Calculated properties

formula, space group, case, method, average nearest-neighbor distance ⟨d_NN⟩ [angstrom], distance between the top and bottom atomic planes of the slab [angstrom], shortest interatomic distance [angstrom]
KGdTe4, P4/nbm, "(100) surface, 13.5 Å film", DFT (PBEsol), 2.984, 12.06, 2.797
TiSn2, "Fddd, orthorhombic", "(010) slab, 4.8 Å thick film", DFT (r2SCAN), 2.765, 3.150, 2.553
Nb6MoCr, "I4/mmm, tetragonal", "(100) slab, 9.0 Å thick film", DFT (PBEsol), 2.647, 6.713, 2.527
La4Ag3Cu, "P4/mmm, tetragonal", "(110) slab, 10.5 Å thick film", DFT (r2SCAN), 3.057, 8.315, 2.921
BaZn2Si2, "I4/mmm, tetragonal", "(100) slab, 8.9 Å thick film", DFT (r2SCAN), 2.646, 6.953, 2.440
BaGeP2, "I-42d, tetragonal", "(110) slab, 10.2 Å thick film", hybrid DFT (HSE06), 2.488, 8.943, 2.172
CaAuAl, P-62m, "(10-10) surface, 6.2 Å film", DFT (r2SCAN), 2.748, 5.092, 2.657
La2ZnPtO6, "R-3, rhombohedral", "(11-20) slab, 8.5 Å thick film", hybrid DFT (HSE06), 2.055, 7.684, 1.923